DFT results

1. WC-type HfS (P-6m2), (11-20) surface, 11.7 Å film: r²SCAN surface energy 2.03 J/m²
2. tetragonal magnesium cadmium zinc oxide MgCdZn2O4(100) (I-4m2), 4.4 Å film: r²SCAN surface energy 0.72 J/m²
3. cubic ScCo intermetallic (Pm-3m), Al incorporated on the Co sublattice, 1 in 16: GGA-PBEsol (remark: doubtful: the moment doesn't fit the electron count, so bands are partly filled on this k-mesh) calculated gap between filled and empty levels 0.000 eV
4. monoclinic tin oxide SnO2 (C2/m): LAK (remark: doubtful: it includes the strain energy of another functional's geometry) formation energy -1.97 eV per atom; vs experimental value: SnO2 (rutile, P42/mnm): formation enthalpy -2.006 eV/atom
5. rhombohedral ordered Hf0.2Ti0.8C (R-3m), Zr incorporated on the Hf sublattice, 1 in 4: GGA-PBEsol substitution energy 0.26 eV
6. C11b Cr2Al (I4/mmm), Ga incorporated on the Al sublattice, 1 in 9: r²SCAN lattice constant a 2.931 Å, lattice constant c 8.615 Å, mean distance from the doped site to its 14 nearest neighbours 2.720 Å, change in volume per atom -0.111 %
7. tetragonal Hf4NbZn5 intermetallic (P4/mmm), (101) surface, 9.8 Å film: GGA-PBEsol work function 4.06 eV
8. MgPbSe2 (R3m): r²SCAN+rVV10 calculated smallest direct gap 1.922 eV
9. hexagonal Ba6GaBi2 intermetallic (P-62m): PET-MAD-S 1.6 (machine-learned potential) bulk modulus 22 GPa
10. orthorhombic Ba3SiO (Imma), P incorporated on the O sublattice, 1 in 6: MACE-MPA-0 (machine-learned potential) substitution energy 3.93 eV
11. cubic Ir7Al intermetallic (Fm-3m): GGA-PBEsol density of states within about 0.4 eV of the Fermi level 0.803 states/eV per atom
12. hexagonal ZrMn6AlSn5 intermetallic (P-6m2): GGA-PBEsol bulk modulus 136 GPa